When α-silver gallium oxide [R-3m, no. 166] (+0.8% uniaxial deformation along [0001]) is calculated with DFT (LDA), the CBM effective mass is 0.35 m0.
We ran HSE06+D3 on PbH<sub>3</sub>Cl [Cmc2<sub>1</sub>, no. 36] (at 1 gigapascals) and found that its CBM effective mass is 0.39 m0.
We ran DFT (r2SCAN) on kyanite (Al<sub>2</sub>SiO<sub>5</sub>) (-0.8% uniaxial deformation along [100]) and found that its CBM effective mass is 0.42 m0.
When Cd<sub>2</sub>Nb<sub>2</sub>O<sub>7</sub> (cadmium pyroniobate) [C2/m, no. 12] is calculated with DFT (r2SCAN), the CBM effective mass is 1.44 m0.
We ran DFT-PBEsol on AlSc<sub>2</sub>YN<sub>4</sub> [C2/m, no. 12] (remark: doubtful: the gap is so narrow that the bands may be inverted) and found that its CBM effective mass is 0.26 m0.
When HgCN<sub>2</sub> (mercury(II) cyanamide) [P2<sub>1</sub>/c, no. 14] is calculated with r2SCAN+rVV10, the CBM effective mass is 1.42 m0.
We ran HSE06+D3 on C6H12Se2 [P-1] (at 1.5 GPa) and found that its CBM effective mass is 2.13 m0.
When Bi<sub>2</sub>PdSrO<sub>6</sub> [R3, no. 146] is calculated with DFT (r2SCAN), the CBM effective mass is 1.21 m0.